Calculated properties

compound & symmetry & case & theory & result \\
\hline
ordered AlSb0.5As0.5 & No. 115 & Sn_Sb center, alloy with ordered site occupancies & DD-RSH-CAM & shortest Sn–Al bond length, q = +1 2.62 Å; tin displacement from the lattice site in the +1 charge state 0.22 Å; shortest Sn–Al bond length, q = 0 2.61 Å; tin displacement from the lattice site in the 0 charge state 0.09 Å \\
ordered In0.25Al0.75As & No. 215 & Sn_As center, alloy with ordered site occupancies & HSE06 hybrid DFT & shortest Sn–Al bond length, q = +1 2.62 Å; tin displacement from the lattice site in the +1 charge state 0.25 Å; shortest Sn–Al bond length, q = 0 2.60 Å; tin displacement from the lattice site in the 0 charge state 0.10 Å; shortest Sn–Al bond length, q = -1 2.57 Å; tin displacement from the lattice site in the -1 charge state 0.05 Å \\